DFT results

Within PBE0-D3(BJ)/SMD//B3LYP-D4, the aqueous cleavage of the Si-O bond of Si(OSiH3)2(SiH3)-OSiH3 (a cluster model of silicon's native oxide) by F⁻ (associative pathway, 3 additional explicit waters, etchant concentration 1 mol/L) (remark: this method missed its lab check; the change with temperature is unreliable) is found to have a log10 of the Eyring rate per bond in s⁻¹ (80 °C, 1 mol/L of etchant) of -0.1.
the aqueous cleavage of the Si-N bond of Si(OH)2-NH in the ring Si(OH)2NH(SiH2NH) (a cluster model of silicon nitride) by HF (3 further explicit waters, etchant at 1 mol/L, direct path with no adduct) was studied in DLPNO-CCSD(T)/CBS//B3LYP-D4 plus ωB97M-V/SMD solvation (remark: this method missed its lab check; the change with temperature is unreliable; ωB97M-V's Si-N barriers are far below those from measured etch rates), where its log10 of the Eyring rate per bond in s⁻¹ (80 °C, 1 mol/L of etchant) equals 4.4.
the Ge-Ge bond-breaking attack of OH⁻(aq) on the GeH2(OH)-GeH3 cluster model of germanium (associative pathway, 3 additional explicit waters, etchant concentration 1 mol/L) was studied in ωB97M-V/C-PCM//B3LYP-D4 (remark: this method missed its lab check; the change with temperature is unreliable; ωB97M-V's barriers for Ge and SiGe are far above those from measured etch rates), where its log10 of the Eyring rate per bond in s⁻¹ (80 °C, 1 mol/L of etchant) equals 2.1.
aqueous Ga-N scission with OH⁻ as the etching species (Ga(OH)2(H2O)-NH2 cluster for GaN) (hydrolysis reaction, 3 additional explicit waters, etchant concentration 1 mol/L) was studied in PBE0-D3(BJ)/SMD//B3LYP-D4 (remark: this method missed its lab check; the change with temperature is unreliable; the metal has fewer neighbors than in many solids, so may react far more easily than its film; the metal may hold too few waters; ωB97M-V's barriers on metals are below measured ones), where its log10 of the Eyring rate per bond in s⁻¹ (80 °C, 1 mol/L of etchant) equals 10.5.
the aqueous cleavage of the Si-N bond of Si(NHSiH3)3-NH2 (a cluster model of silicon nitride) by HF with H3O⁺ (3 further explicit waters, etchant at 1 mol/L, its parts already together, associative path) was studied in PBE0-D3(BJ)/SMD//B3LYP-D4 (remark: this method missed its lab check; the change with temperature is unreliable; ωB97M-V's Si-N barriers are far below those from measured etch rates), where its log10 of the Eyring rate per bond in s⁻¹ (80 °C, 1 mol/L of preassociated etchant) equals 6.9.
Within LC-ωPBE-D3(BJ)/SMD//B3LYP-D4, the aqueous cleavage of the As-O bond of As(OH)2-OAs(OH)2 (a cluster model of the native oxide of a III-V compound of As) by acid hydrolysis with H3O⁺ (associative pathway, 3 additional explicit waters, etchant concentration 1 mol/L) (remark: this method missed its lab check; the change with temperature is unreliable; probably too high, as the hydronium must stay beside the bond) is found to have a log10 of the Eyring rate per bond in s⁻¹ (80 °C, 1 mol/L of etchant) of 1.3 and a log10 of the Eyring rate per bond in s⁻¹ (160 °C, 1 mol/L of etchant) of 1.7.
the Si(NHSiH3)(NH2)2-NH2 + H2O reaction in aqueous solution (Si–N cleavage, silicon nitride cluster model) (microsolvated by 3 additional waters, in pure water, associative channel) was studied in r2SCAN-D4/SMD//B3LYP-D4 (remark: this method missed its lab check; the change with temperature is unreliable; ωB97M-V's Si-N barriers are far below those from measured etch rates), where its log10 of the Eyring rate per bond in s⁻¹ (80 °C, in pure water) equals 1.7 and its log10 of the Eyring rate per bond in s⁻¹ (160 °C, in pure water) equals 2.2.
the GeH2(GeH3)-GeH3 + H3PO4 reaction in water (Ge-Ge cleavage, Ge cluster model) (3 additional explicit water molecules, 1 M etchant, direct pathway without adduct formation) was studied in ωB97M-V/C-PCM//B3LYP-D4 (remark: this method missed its lab check; the change with temperature is unreliable; ωB97M-V's barriers for Ge and SiGe are far above those from measured etch rates), where its log10 of the Eyring rate per bond in s⁻¹ (80 °C, 1 mol/L of etchant) equals -15.7 and its log10 of the Eyring rate per bond in s⁻¹ (160 °C, 1 mol/L of etchant) equals -12.2.
aqueous Si-O scission with OH⁻ as the etching species (Si(OH)2F-OSi(OH)3 cluster for SiO2) (associative pathway, 2 additional explicit waters, etchant concentration 1 mol/L) was studied in DLPNO-CCSD(T)/CBS//B3LYP-D4 plus ωB97M-V/SMD solvation (remark: this method missed its lab check; the change with temperature is unreliable), where its log10 of the Eyring rate per bond in s⁻¹ (80 °C, 1 mol/L of etchant) equals 6.5.
Within LC-ωPBE-D3(BJ)/SMD//B3LYP-D4, aqueous Ti-O scission with OH⁻ as the etching species (TiF3-OTi(OH)3 cluster for TiO2) (hydrolysis reaction, 3 additional explicit waters, etchant concentration 1 mol/L) (remark: this method missed its lab check; the change with temperature is unreliable; the metal has fewer neighbors than in many solids, so may react far more easily than its film; the metal may hold too few waters; ωB97M-V's barriers on metals are below measured ones; forms with a further bridge, which can be much lower, were left out) is found to have a log10 of the Eyring rate per bond in s⁻¹ (80 °C, 1 mol/L of etchant) of 6.3.
the aqueous cleavage of the Si-O bond of Si(OH)2-O in the ring Si(OH)2O(Si(OH)2O) (a cluster model of strained SiO2) by H3PO4 (associative pathway, 3 additional explicit waters, etchant concentration 1 mol/L) was studied in PBE0-D3(BJ)/SMD//B3LYP-D4 (remark: this method missed its lab check; the change with temperature is unreliable), where its log10 of the Eyring rate per bond in s⁻¹ (80 °C, 1 mol/L of etchant) equals 9.2 and its log10 of the Eyring rate per bond in s⁻¹ (160 °C, 1 mol/L of etchant) equals 8.1.
Within LC-ωPBE-D3(BJ)/SMD//B3LYP-D4, the breaking of the Si-N bond in a cluster model of SiCN, Si(OH)3-NHCH3, on reaction with H3PO4 in the aqueous phase (associative pathway, 3 additional explicit waters, etchant concentration 1 mol/L) (remark: this method missed its lab check; the change with temperature is unreliable; ωB97M-V's Si-N barriers are far below those from measured etch rates) is found to have a log10 of the Eyring rate per bond in s⁻¹ (80 °C, 1 mol/L of etchant) of 7.9 and a log10 of the Eyring rate per bond in s⁻¹ (160 °C, 1 mol/L of etchant) of 9.0.